Computed values

1. ZrPtGa2 (001) (space group Pnma), t_film = 4.9 Å: PBEsol electron work function 4.5 eV